Relaxed structures from a DFT study of B on Si's site next to interstitial H in SiC (F-43m); 3C polytype

They can include metastable forms, forms that only their symmetry keeps from distorting, and reference structures, such as a clean host or a free molecule. Many lattices were held, and may come from another functional. Learned potentials proposed many of the starting structures, and made any amorphous part.

A supercell with the defect (1 B, 45 C, 1 H and 44 Si atoms), relaxed in r2SCAN:
91
Lattice="6.535 6.535 -4.3567 -6.535 4.3567 -6.535 -6.535 4.3567 6.535" pbc="T T T"
C -1.101 9.785 -9.812
Si -2.193 10.879 -8.734
C -1.093 7.62 -7.627
C -3.272 9.799 -7.628
C 1.085 9.795 -7.63
Si -4.406 6.537 -6.508
Si -0.001 6.547 -6.524
Si -2.181 8.713 -6.54
Si 2.174 8.714 -6.537
Si -4.358 10.889 -6.537
C -1.087 9.824 -5.469
C -3.249 11.987 -5.468
C -1.091 5.444 -5.448
C -5.569 5.488 -5.403
C -3.276 7.625 -5.441
C 1.083 7.633 -5.442
C -5.445 9.791 -5.438
C -5.448 14.158 -5.446
B -6.83 6.24 -4.652
Si -4.406 4.383 -4.354
Si -2.182 6.534 -4.356
Si 2.166 6.531 -4.36
Si -0.004 8.726 -4.364
Si -2.161 10.913 -4.365
Si -4.349 13.074 -4.366
Si -4.31 8.757 -4.345
Si -6.531 10.884 -4.35
H -5.927 7.137 -3.755
C -7.584 5.488 -3.39
C -1.093 3.269 -3.27
C 1.084 5.439 -3.27
C -3.277 5.451 -3.266
C -1.089 7.623 -3.269
C 3.248 7.615 -3.277
C -7.623 9.79 -3.262
C -3.233 9.834 -3.262
C 1.083 9.808 -3.269
C -5.438 11.978 -3.273
C -5.303 7.766 -3.125
Si 2.173 4.349 -2.183
Si -6.531 4.383 -2.229
Si -2.181 4.354 -2.178
Si -8.689 6.539 -2.229
Si -0.003 6.522 -2.172
Si -2.165 8.718 -2.173
Si 2.169 8.711 -2.182
Si -8.726 10.884 -2.172
Si -4.347 10.903 -2.175
Si -6.538 13.064 -2.185
Si -4.311 6.546 -2.134
Si -6.524 8.756 -2.134
C -1.1 1.079 -1.104
C -3.271 3.266 -1.09
C 1.085 3.262 -1.097
C -1.085 5.421 -1.07
C -5.445 5.453 -1.099
C -7.622 7.627 -1.099
C -3.233 7.629 -1.058
C 1.085 7.62 -1.089
C -9.827 9.805 -1.07
C -5.434 9.831 -1.061
C -1.084 9.804 -1.088
C -3.267 11.989 -1.089
Si -2.193 2.158 -0.012
Si 0.004 4.305 0.026
Si -4.358 4.355 -0.002
Si -6.531 6.542 -0.006
Si -2.16 6.523 0.017
Si -8.724 8.715 -0.001
Si -4.347 8.717 0.011
Si -0.001 8.71 0.002
Si -2.182 10.889 -0.008
C -1.048 3.145 1.132
C -3.247 5.421 1.093
C -7.622 5.465 1.087
C -9.825 7.646 1.091
C -5.437 7.62 1.087
C -1.08 7.617 1.097
C -3.266 9.804 1.094
Si -2.154 4.304 2.183
Si -6.538 4.364 2.177
Si -8.723 6.549 2.176
Si -4.348 6.521 2.177
Si -6.536 8.709 2.175
Si -2.181 8.701 2.176
Si -0.021 10.878 2.166
C -3.279 3.265 3.266
C -5.447 5.445 3.266
C -3.271 7.615 3.266
Si -4.361 4.357 4.358
Si -6.541 6.531 4.351

A supercell with the defect (1 B, 45 C, 1 H and 44 Si atoms), relaxed in HSE06:
91
Lattice="6.535 6.535 -4.3567 -6.535 4.3567 -6.535 -6.535 4.3567 6.535" pbc="T T T"
C -1.101 9.785 -9.812
Si -2.193 10.878 -8.735
C -1.093 7.62 -7.627
C -3.272 9.799 -7.628
C 1.085 9.795 -7.63
Si -4.407 6.537 -6.508
Si -0.001 6.547 -6.524
Si -2.182 8.713 -6.54
Si 2.174 8.715 -6.537
Si -4.358 10.889 -6.537
C -1.087 9.825 -5.47
C -3.249 11.988 -5.469
C -1.091 5.444 -5.448
C -5.571 5.489 -5.402
C -3.276 7.625 -5.441
C 1.083 7.633 -5.442
C -5.444 9.79 -5.438
C -5.448 14.158 -5.446
B -6.836 6.235 -4.657
Si -4.407 4.384 -4.355
Si -2.182 6.534 -4.357
Si 2.166 6.531 -4.36
Si -0.004 8.726 -4.364
Si -2.16 10.914 -4.366
Si -4.349 13.074 -4.366
Si -4.309 8.758 -4.344
Si -6.531 10.884 -4.349
H -5.921 7.138 -3.754
C -7.583 5.49 -3.393
C -1.093 3.269 -3.27
C 1.083 5.439 -3.269
C -3.277 5.451 -3.266
C -1.089 7.623 -3.269
C 3.248 7.615 -3.277
C -7.624 9.79 -3.261
C -3.231 9.835 -3.262
C 1.082 9.808 -3.269
C -5.438 11.978 -3.273
C -5.302 7.767 -3.124
Si 2.173 4.349 -2.183
Si -6.532 4.384 -2.23
Si -2.181 4.354 -2.178
Si -8.689 6.539 -2.23
Si -0.003 6.522 -2.172
Si -2.165 8.718 -2.173
Si 2.168 8.711 -2.182
Si -8.727 10.884 -2.172
Si -4.347 10.903 -2.175
Si -6.538 13.063 -2.185
Si -4.31 6.548 -2.133
Si -6.523 8.756 -2.133
C -1.1 1.079 -1.104
C -3.271 3.266 -1.09
C 1.085 3.262 -1.097
C -1.085 5.421 -1.069
C -5.445 5.453 -1.1
C -7.622 7.627 -1.099
C -3.232 7.629 -1.057
C 1.084 7.62 -1.089
C -9.828 9.805 -1.069
C -5.433 9.831 -1.061
C -1.083 9.804 -1.088
C -3.267 11.989 -1.089
Si -2.194 2.157 -0.012
Si 0.004 4.304 0.027
Si -4.358 4.355 -0.002
Si -6.531 6.542 -0.006
Si -2.159 6.523 0.018
Si -8.723 8.714 -0.001
Si -4.346 8.717 0.011
Si -0.001 8.71 0.003
Si -2.182 10.889 -0.008
C -1.047 3.142 1.133
C -3.247 5.421 1.093
C -7.621 5.465 1.087
C -9.825 7.646 1.091
C -5.437 7.62 1.088
C -1.08 7.617 1.098
C -3.266 9.804 1.094
Si -2.154 4.303 2.183
Si -6.538 4.364 2.177
Si -8.724 6.549 2.176
Si -4.348 6.52 2.177
Si -6.536 8.708 2.175
Si -2.182 8.701 2.176
Si -0.022 10.877 2.166
C -3.279 3.265 3.266
C -5.447 5.445 3.266
C -3.271 7.615 3.266
Si -4.362 4.357 4.359
Si -6.541 6.531 4.351

A supercell with the defect (1 B, 45 C, 1 H and 44 Si atoms), relaxed in PBEsol:
91
Lattice="6.535 6.535 -4.3567 -6.535 4.3567 -6.535 -6.535 4.3567 6.535" pbc="T T T"
C -1.1 9.786 -9.811
Si -2.192 10.88 -8.734
C -1.093 7.619 -7.628
C -3.272 9.8 -7.628
C 1.085 9.795 -7.629
Si -4.408 6.536 -6.507
Si -0.001 6.547 -6.524
Si -2.181 8.713 -6.54
Si 2.174 8.714 -6.536
Si -4.359 10.889 -6.537
C -1.087 9.825 -5.471
C -3.249 11.988 -5.469
C -1.091 5.443 -5.448
C -5.572 5.493 -5.398
C -3.276 7.624 -5.442
C 1.083 7.633 -5.442
C -5.446 9.791 -5.439
C -5.448 14.159 -5.445
B -6.834 6.237 -4.655
Si -4.408 4.384 -4.356
Si -2.182 6.533 -4.357
Si 2.166 6.532 -4.359
Si -0.005 8.726 -4.364
Si -2.16 10.914 -4.366
Si -4.348 13.073 -4.366
Si -4.31 8.757 -4.346
Si -6.532 10.884 -4.349
H -5.932 7.126 -3.766
C -7.578 5.495 -3.394
C -1.093 3.269 -3.27
C 1.083 5.439 -3.269
C -3.277 5.45 -3.267
C -1.089 7.622 -3.269
C 3.248 7.616 -3.276
C -7.625 9.79 -3.262
C -3.232 9.835 -3.262
C 1.082 9.808 -3.269
C -5.438 11.978 -3.273
C -5.303 7.765 -3.126
Si -6.533 4.385 -2.231
Si -2.181 4.354 -2.178
Si 2.174 4.35 -2.183
Si -8.688 6.538 -2.231
Si -0.003 6.522 -2.171
Si -2.165 8.717 -2.173
Si 2.168 8.711 -2.181
Si -8.727 10.883 -2.172
Si -4.347 10.902 -2.175
Si -6.537 13.063 -2.185
Si -4.311 6.545 -2.134
Si -6.526 8.755 -2.134
C -1.099 1.081 -1.103
C -3.27 3.267 -1.089
C 1.086 3.263 -1.097
C -1.085 5.42 -1.069
C -5.446 5.452 -1.1
C -7.623 7.626 -1.099
C -3.232 7.629 -1.057
C 1.084 7.62 -1.088
C -9.828 9.805 -1.068
C -5.433 9.831 -1.061
C -1.083 9.805 -1.088
C -3.267 11.989 -1.088
Si -2.192 2.158 -0.01
Si 0.003 4.304 0.028
Si -4.359 4.355 -0.002
Si -6.531 6.542 -0.006
Si -2.159 6.523 0.018
Si -8.724 8.714 -0.002
Si -4.346 8.717 0.01
Si -0.002 8.71 0.003
Si -2.182 10.889 -0.008
C -1.043 3.141 1.138
C -3.247 5.42 1.093
C -7.622 5.466 1.087
C -9.826 7.647 1.091
C -5.436 7.62 1.087
C -1.08 7.617 1.098
C -3.265 9.805 1.094
Si -2.153 4.303 2.181
Si -6.538 4.365 2.177
Si -8.724 6.55 2.176
Si -4.347 6.52 2.177
Si -6.535 8.708 2.175
Si -2.181 8.701 2.176
Si -0.021 10.879 2.168
C -3.28 3.266 3.266
C -5.447 5.445 3.266
C -3.271 7.616 3.266
Si -4.361 4.358 4.359
Si -6.54 6.532 4.351

A supercell with the defect (1 B, 45 C, 1 H and 44 Si atoms), relaxed in RPBE:
91
Lattice="6.535 6.535 -4.3567 -6.535 4.3567 -6.535 -6.535 4.3567 6.535" pbc="T T T"
C -1.1 9.786 -9.811
Si -2.192 10.88 -8.733
C -1.093 7.619 -7.628
C -3.272 9.8 -7.628
C 1.085 9.795 -7.629
Si -4.407 6.536 -6.507
Si -0.001 6.547 -6.524
Si -2.181 8.713 -6.54
Si 2.174 8.715 -6.536
Si -4.359 10.889 -6.537
C -1.087 9.824 -5.47
C -3.249 11.988 -5.469
C -1.091 5.443 -5.448
C -5.57 5.492 -5.399
C -3.276 7.624 -5.442
C 1.083 7.633 -5.442
C -5.446 9.79 -5.439
C -5.448 14.159 -5.445
B -6.832 6.238 -4.653
Si -4.407 4.384 -4.356
Si -2.182 6.533 -4.357
Si 2.166 6.532 -4.359
Si -0.005 8.726 -4.364
Si -2.161 10.913 -4.366
Si -4.349 13.073 -4.366
Si -4.309 8.757 -4.346
Si -6.532 10.884 -4.349
H -5.931 7.129 -3.764
C -7.579 5.493 -3.391
C -1.093 3.269 -3.27
C 1.083 5.439 -3.269
C -3.277 5.45 -3.267
C -1.089 7.622 -3.269
C 3.248 7.616 -3.276
C -7.625 9.79 -3.262
C -3.232 9.834 -3.262
C 1.082 9.808 -3.269
C -5.438 11.978 -3.273
C -5.306 7.763 -3.128
Si -6.533 4.384 -2.23
Si -2.181 4.354 -2.178
Si 2.174 4.35 -2.183
Si -8.689 6.538 -2.23
Si -0.003 6.522 -2.172
Si -2.165 8.717 -2.173
Si 2.168 8.711 -2.181
Si -8.727 10.883 -2.172
Si -4.347 10.902 -2.175
Si -6.537 13.063 -2.185
Si -4.311 6.545 -2.134
Si -6.526 8.755 -2.134
C -1.099 1.081 -1.103
C -3.27 3.267 -1.089
C 1.086 3.263 -1.097
C -1.085 5.421 -1.069
C -5.446 5.452 -1.1
C -7.624 7.626 -1.099
C -3.232 7.629 -1.058
C 1.084 7.62 -1.088
C -9.828 9.805 -1.069
C -5.433 9.83 -1.061
C -1.083 9.805 -1.088
C -3.267 11.989 -1.088
Si -2.192 2.159 -0.01
Si 0.002 4.305 0.027
Si -4.359 4.355 -0.002
Si -6.531 6.542 -0.006
Si -2.159 6.523 0.018
Si -8.723 8.714 -0.002
Si -4.346 8.717 0.01
Si -0.002 8.71 0.003
Si -2.182 10.889 -0.007
C -1.044 3.144 1.137
C -3.247 5.42 1.093
C -7.622 5.465 1.087
C -9.826 7.646 1.091
C -5.437 7.62 1.087
C -1.08 7.617 1.098
C -3.265 9.805 1.094
Si -2.153 4.303 2.181
Si -6.538 4.365 2.177
Si -8.724 6.55 2.176
Si -4.348 6.52 2.176
Si -6.535 8.708 2.175
Si -2.181 8.701 2.176
Si -0.02 10.879 2.168
C -3.28 3.266 3.266
C -5.447 5.445 3.266
C -3.271 7.616 3.266
Si -4.361 4.357 4.359
Si -6.54 6.532 4.351
